Simulation summary

* NiF₂(110), reaction NiCl* + F* → Ni vacancy + NiFCl(g) at a top Ni atom (originally bonded to 5 F), 1.20 nm² cell: RPBE//r2SCAN+rVV10 (remark: not checked against measurements; a state may be metastable) etch product desorption energy 1.98 eV
* the reaction Ti(C2H5)I3* + H* → TiI3* + C2H6* on Al-terminated Al3Ti(110): RPBE//rev-vdW-DF2 reaction barrier referenced to the separately adsorbed reactants 0.68 eV
* amorphous Al₂O₃ bearing 7.2 fluorine atoms per square nanometer, reaction F* + HfCl4 → Cl* + HfFCl3, 1.11 nm² cell: rev-vdW-DF2//r2SCAN+rVV10 (remark: r2SCAN+rVV10 missed its lab check on barriers; a higher saddle may lie on the way; a lower path may exist; one patch of a glass that a learned potential made; other bonds change too; the saddle may be that of another motion; the slab has a lower form) apparent barrier (transition state vs. separated reactants) -0.51 eV
* C (carbon) (space group Fd3̄m, No. 227), Al_C, net spin 2 μB at charge +1 and 1 μB at charge 0: hybrid DFT (HSE06) (remark: such values missed their lab check) relaxation energy in charge state +1, from the equilibrium geometry of charge state 0 0.17 eV, mean number of phonons emitted (Huang–Rhys factor) on relaxing in charge state +1 from the charge 0 geometry 1.9, accepting-mode phonon energy ħΩ for charge state +1, along the +1/0 configuration coordinate 89 meV, accepting-mode phonon energy ħΩ for charge state 0, along the +1/0 configuration coordinate 111 meV
* TiO₂ (rutile phase, 8-f.u. supercell, 1 Ti replaced with Hf), (110) film clamped to the lattice of SnO2, space group Cm: r2SCAN+rVV10 (remark: not checked against measurements; functionals give different space groups; for one orientation of the dopants) ECN of Hf 6, greatest distance of any Hf atom from its ideal site 0.07 Å, greatest distance of any O atom from its ideal site 0.21 Å
* gas-phase dissociative electron attachment e⁻ + Al(acac) → Al + acac⁻, acac: acetylacetonato: B2GP-PLYP-D3(BJ)//ωB97X-D3(BJ) (remark: not checked against measurements) reaction threshold energy from thermochemistry at 0 K 2.44 eV
* asymmetric 52.2° grain boundary (5 -11 3)/(-5 -9 7) (Σ31) in bcc W: DFT (r2SCAN) (remark: not checked against measurements) E_GB 2.67 J m-2
* gas-phase dissociative ionization e⁻ + Zn(NEt2)2 → Zn(NEt2)⁺ + NEt2 + 2 e⁻: r2SCAN-D4//ωB97X-D3(BJ) (remark: not checked against measurements) reaction threshold energy from thermochemistry at 0 K 9.91 eV
* short-circuited metal-ferroelectric-metal capacitor with (001)-oriented Pca21 Hf₀.₅Zr₀.₅O₂ and CoSi₂(110) electrodes, 8 cation planes thick, ordered alloy, fluorite-type CoSi2 strained to fit the film, abrupt single-domain model, polarization counted from cubic fluorite, at the interface that the polarization points away from: r2SCAN+rVV10 (remark: not checked against measurements) Zr(film)–Co(electrode) contacts per unit interface area 5.0 per nm², shortest distance from a film zirconium atom to an electrode cobalt atom 2.56 Å, ⟨d⟩ of Zr(film)–Co(electrode) contacts 2.98 Å, Hf(film)–Si(electrode) contacts per unit interface area 3.8 per nm², shortest distance from a film hafnium atom to an electrode silicon atom 2.80 Å, ⟨d⟩ of Hf(film)–Si(electrode) contacts 3.03 Å
* gas-phase ion-pair formation e⁻ + cod → C8H11⁺ (SMILES [CH]1/C=C\CC/C=C\C1) + H⁻ + e⁻, parent molecule: 1,5-cyclooctadiene: CCSD(T)//ωB97X-D3(BJ) (remark: not checked against measurements) reaction threshold energy from thermochemistry at 0 K 9.77 eV
* non-crystalline In-Ga oxide of metal composition In:Ga = 3:1, O atom (of those within 4 Å) whose 1s level changes most at interstitial H (charge -1): HSE06 ΔSCF on r2SCAN geometries (remark: not checked against measurements; a learned potential made the glass; without the cell's charged background, about 0.2 eV higher per unit of positive charge; some sites aren't minima in HSE06; some sites include a lasting rearrangement of the glass; most sites probably have a lower form) avg. ΔBE(O 1s) (16 sites, vs. mean O BE of the defect-free film) -0.40 eV, O 1s core-level binding energy shift relative to the O average in the defect-free film (minimum over 16 sites) -1.00 eV, maximum ΔE_B(O 1s) over 16 sites, referenced to the mean for O in the defect-free film 0.32 eV, site-averaged oxygen 1s core-electron binding energy shift (ΔCEBE) for the 5 sites bonded to 2 indium and 1 gallium atoms, relative to the oxygen mean in the defect-free film -0.36 eV, average O 1s binding energy shift of the 3 O atoms coordinated by 3 In, with respect to the O average in the defect-free film -0.81 eV, average O 1s binding energy shift of the 4 O atoms coordinated by 4 In, with respect to the O average in the defect-free film -0.57 eV
* AlN (aluminum nitride) (space group P6₃mc, No. 186), Al-site In at an a+c mixed threading dislocation (TMD), Burgers vector 1/3⟨11-23⟩, line along [0001], glide plane (1-100), lowest core structure found, one defect per 10.0 Å of line: DFT (r2SCAN) d_NN(In) at the dislocation core, q = 0 2.17 Å, Löwdin charge on In at the dislocation core in charge state 0 0.96 e, distance from the dislocation core center to the most stable site, q = 0 3.7 Å, excess Voronoi cell volume in the defect-free core at its preferred segregation site (charge state 0) 15.1 %